Simulation summary

the gas-phase reaction SiHCl3 → SiCl2 + HCl
functional: ωB97M-V//PBE0-D3(BJ) in PySCF
remark: this method missed its lab check on main-group barriers
transition-state enthalpy relative to reactants at 298 K, one step: 290.2 kJ mol⁻¹

reaction RuCl4(g) + SiH3N(CH3)2(g) → Ru(N(CH3)2)Cl3(g) + SiH3Cl(g) (ligand exchange)
functional: ωB97M-V//ωB97X-D3(BJ) (ωB97X-V for some structures)
remark: not checked against measurements; a ground state's spin is unsure
298 K activation enthalpy for the singlet channel measured from the separated-reactant asymptote: -38.8 kJ mol⁻¹

gas-phase abstraction Ni(dmap)2 + OH → Ni(CH3N(CH3)CH2CH(CH2)O)(dmap) + H2O, dmap: 1-dimethylamino-2-propoxide
functional: PW6B95-D3(BJ)//ωB97X-D3(BJ)
remark: the same calculation in ωB97M-V missed its lab check on activation energies
enthalpy of activation at 298 K (doublet pathway, from separated reactants): -27.2 kJ mol⁻¹

gas-phase reaction Ge(NMe2)2 → GeH(NMe2) + MeN=CH2
functional: PBE0-D3(BJ)
remark: not checked against measurements
HTS − H_reactants at 298 K, single step: 150.3 kJ mol⁻¹
one-step entropy change on activation at 298 K and 1 bar: 7 J/(mol K)

gas-phase oxidative addition of NH3 to Ir(CH2CHCH2)(CO)3 to form IrH(CH2CHCH2)(NH2)(CO)3
functional: PW6B95-D3(BJ)//ωB97X-D3(BJ)
remark: the same calculation in ωB97M-V missed its lab check on activation energies
298 K activation enthalpy for the singlet channel measured from the separated-reactant asymptote: 187.8 kJ mol⁻¹

gas-phase reaction Rh(iPr-amd)3 + H2 → RhH(iPr-amd)2 + HiPr-amd, iPr-amd: N,N'-diisopropylacetamidinato
functional: ωB97M-V//PBE0-D3(BJ)
remark: not checked against measurements; oxidative addition wasn't searched
one-step enthalpic barrier at 298 K, measured from the isolated reactants: 121.7 kJ mol⁻¹
Δ‡G (one step, 298 K, 1 bar, from separated reactants): 158 kJ mol⁻¹
Δ‡G (one step, 500 K, 1 bar, from separated reactants): 182 kJ mol⁻¹
Δ‡G (one step, 700 K, 1 bar, from separated reactants): 205 kJ mol⁻¹

gas-phase reaction SiH3(NEt2) → SiH(NEt2) + H2
functional: ωB97M-V//PBE0-D3(BJ)
remark: this method missed its lab check
HTS − H_reactants at 298 K, single step: 250.2 kJ mol⁻¹
one-step activation free energy at 298 K and 1 bar: 251 kJ mol⁻¹
one-step activation free energy at 500 K and 1 bar: 251 kJ mol⁻¹
one-step activation free energy at 700 K and 1 bar: 251 kJ mol⁻¹

gas-phase reaction SbH2Me → SbH + CH4
functional: ωB97M(2)//PBE0-D3(BJ)
remark: not checked against measurements; the products need a change of spin
HTS − H_reactants at 298 K, single step: 186.9 kJ mol⁻¹

the gas-phase reaction VO(OtBu)3 → VO(OH)(OtBu)2 + Me2C=CH2
functional: ωB97M-V//PBE0-D3(BJ)
remark: not checked against measurements
HTS − H_reactants at 298 K, single step: 217.7 kJ mol⁻¹
one-step activation free energy at 298 K and 1 bar: 212 kJ mol⁻¹
one-step activation free energy at 500 K and 1 bar: 208 kJ mol⁻¹
one-step activation free energy at 700 K and 1 bar: 204 kJ mol⁻¹

gas-phase silylation reaction Rh(CH2CHCH2)3 + SiH2Cl2 → Rh(CH2CHCH2)2(SiHCl2) + CH3CHCH2
functional: PW6B95-D3(BJ)//ωB97X-D3(BJ)
remark: not checked against measurements
298 K activation enthalpy for the singlet channel measured from the separated-reactant asymptote: 32.5 kJ mol⁻¹

gas-phase silylation Rh(acac)3 + SiH4 → Rh(SiH3)(acac)2 + Hacac, Hacac: acetylacetone (enol), acac: acetylacetonate
functional: r2SCAN-D4//ωB97X-D3(BJ)
remark: not checked against measurements; part of the path wasn't followed, so the barrier may be higher
298 K activation enthalpy for the singlet channel measured from the separated-reactant asymptote: 100.0 kJ mol⁻¹

the gas-phase ligand exchange IrH(CO)4 + SiH2Cl2 → IrCl(CO)4 + SiH3Cl
functional: PBE0-D3(BJ)//ωB97X-D3(BJ)
remark: not checked against measurements; part of the path wasn't followed, so the barrier may be higher
298 K activation enthalpy for the singlet channel measured from the separated-reactant asymptote: 171.9 kJ mol⁻¹

the gas-phase protolysis Pt(CH3)2(CO)2 + HCl → Pt(CH3)Cl(CO)2 + CH4
functional: CCSD(T)//ωB97X-D3(BJ)
remark: the same calculation in ωB97M-V missed its lab check on activation energies; its basis overbinds saddles with such heavy atoms, so the barrier is probably too low
298 K activation enthalpy for the singlet channel measured from the separated-reactant asymptote: 88.9 kJ mol⁻¹

the gas-phase oxidative addition Pt(CH3)2 + CH3OH → PtH(CH3O)(CH3)2
functional: PW6B95-D3(BJ)//ωB97X-D3(BJ)
remark: the same calculation in ωB97M-V missed its lab check on activation energies
298 K activation enthalpy for the singlet channel measured from the separated-reactant asymptote: 73.6 kJ mol⁻¹

gas-phase reaction In(nBu)Cl2 → InHCl2 + C4H8, C4H8: 1-butene
functional: ωB97M(2)//PBE0-D3(BJ)
remark: not checked against measurements
HTS − H_reactants at 298 K, single step: 187.6 kJ mol⁻¹

gas-phase reaction SnMe3(NEt2) → SnMe3(NHEt) + C2H4
functional: r2SCAN-D4//PBE0-D3(BJ)
remark: not checked against measurements
HTS − H_reactants at 298 K, single step: 238.6 kJ mol⁻¹

gas-phase reaction HF + SiH3OSiOSiH3 → SiHF(OSiH3)2, second reactant: a molecular model of a twofold Si, which is a silylene; surface modeled: silica
functional: r2SCAN-D4//ωB97X-D3(BJ)
remark: not checked against measurements
298 K activation enthalpy for the singlet channel measured from the separated-reactant asymptote: 30.0 kJ mol⁻¹

gas-phase reaction Al(N(CH3)2)(CH3)2 → AlH(CH3)2 + CH3NCH2
functional: ωB97M-V//PBE0-D3(BJ)
remark: this method missed its lab check on main-group barriers; the saddle lies below the separated products
transition-state enthalpy relative to reactants at 298 K, one step: 163.7 kJ mol⁻¹

SiBr4 + AlCl3 → SiBr3Cl + AlBrCl2 (gas-phase ligand exchange)
functional: r2SCAN-D4//ωB97X-D3(BJ)
remark: not checked against measurements
298 K activation enthalpy for the singlet channel measured from the separated-reactant asymptote: 56.4 kJ mol⁻¹

gas-phase reaction Si(CH3)3(N(CH3)2) + Si(OOH)(OSiH3)3 → Si(CH3)3(OOSi(OSiH3)3) + HN(CH3)2, second reactant: a molecular model of a hydroperoxide; surface modeled: silica
functional: PBE0-D3(BJ)//ωB97X-D3(BJ)
remark: not checked against measurements; part of the path wasn't followed, so the barrier may be higher
298 K activation enthalpy for the singlet channel measured from the separated-reactant asymptote: 0.2 kJ mol⁻¹

gas-phase reaction Co(EtCp)2 → Co(EtCp)(CH3) + cyclo[C(CH2)CHCHCHCH]
functional: RPBE//PBE0-D3(BJ)
remark: the same calculation in ωB97M-V missed its lab check on main-group barriers; the saddle lies below the separated products; a ground state's spin is unsure; a bond opens before this saddle, over an unknown barrier; the products need a change of spin
transition-state enthalpy relative to reactants at 298 K, one step: 228.1 kJ mol⁻¹

vapor-phase abstraction reaction of MoOCl3 with hydrogen atoms producing MoOCl2 and HCl
functional: ωB97M-V//ωB97X-D3(BJ)
remark: this method missed its lab check on activation energies
enthalpic barrier at 298 K from infinitely separated reactants along the triplet reaction path: 23.8 kJ mol⁻¹

gas-phase reaction Ru(EtCp)(dmpd) + Si(NH2)4 → Ru(NHSi(NH2)3)(dmpd) + EtCpH, second reactant: a molecular model of an amino group; surface modeled: silicon nitride; EtCpH: 1-ethylcyclopentadiene, dmpd: 2,4-dimethylpentadienyl
functional: r2SCAN-D4//ωB97X-D3(BJ)
remark: not checked against measurements; the saddle lies below the separated products; another of the model's groups binds in the highest saddle, which may lie too low
298 K activation enthalpy for the singlet channel measured from the separated-reactant asymptote: 128.1 kJ mol⁻¹

gas-phase reaction MoO2Br2 + B(OH)(OSiH3)2 → MoO(OB(OSiH3)2)(OH)Br2, second reactant: a molecular model of boron's hydroxyl; surface modeled: silica
functional: r2SCAN-D4//ωB97X-D3(BJ)
remark: not checked against measurements; part of the path wasn't followed, so the barrier may be higher
298 K activation enthalpy for the singlet channel measured from the separated-reactant asymptote: 69.8 kJ mol⁻¹